{"compound": "MgSc2Hf", "space_group": "R-3m", "method": "TM", "DOS within ~0.2 eV of EF [states/eV per atom]": 1.316, "average Fermi velocity [10⁵ m/s]": 1.713}
{"compound": "PtGe2", "space_group": "Pnnm", "method": "HSE12", "DOS within ~0.4 eV of EF [states/eV per atom]": 0.271}
{"compound": "LaYS2", "space_group": "R-3m", "system": "neutral S vacancy, 28-atom cell, from the pure elements", "method": "DFT (PBEsol)", "defect formation energy [eV]": 4.65}
{"compound": "Cd3HgO4", "space_group": "Pmn21", "system": "(110) surface, 9.6 Å film", "method": "GAM", "IP [eV]": 5.86}
{"compound": "K2TlCl3", "space_group": "Immm", "system": "(001) facet, 20.0 Å film", "method": "r²SCAN+D3(BJ)-ATM", "surface formation energy [J m-2]": 0.36}
{"compound": "InAl5N5As", "space_group": "P3m1", "system": "substitutional silicon impurity at the indium site (Si_In), 1 in 4", "method": "DFT (PBEsol)", "remark": "doubtful", "substitutional energy [eV]": -3.16}
{"compound": "NbSi", "space_group": "P213", "system": "neutral hydrogen at an interstitial site (H_i), 32-atom cell", "method": "HSE12", "DOS within ~0.4 eV of EF [states/eV per atom]": 0.269}
{"compound": "V", "space_group": "Im-3m", "system": "substitutional silver impurity (Ag_V), 1 in 54", "method": "r2SCAN meta-GGA", "lattice parameter a [angstrom]": 2.988, "mean distance between the dopant and its 8 nearest neighbours [angstrom]": 2.715, "atomic volume change ΔΩ/Ω0 [%]": 0.628}
{"compound": "BaAu2VSe4", "space_group": "I222", "system": "(001) surface, 8.3 Å film", "method": "r2SCAN meta-GGA", "conduction band minimum below the vacuum level [eV]": 5.11}
{"compound": "Ti6In2N", "space_group": "P4/mmm", "method": "rev-vdW-DF2", "DOS within ~0.4 eV of EF [states/eV per atom]": 1.190}
{"compound": "VCrMnGe", "space_group": "F-43m", "method": "r²SCAN+rVV10", "remark": "doubtful", "DOS within ~0.4 eV of EF [states/eV per atom]": 0.503, "spin polarization near the Fermi level [%]": -86.76, "maximum spin magnetic moment on a single atom [μ_B]": 1.792}
{"compound": "Y4CuIn", "space_group": "P21/m", "system": "(010) facet, 10.4 Å film", "method": "DFT-LDA", "remark": "doubtful: it includes the strain energy of another functional's geometry", "surface formation energy [J m-2]": 1.39}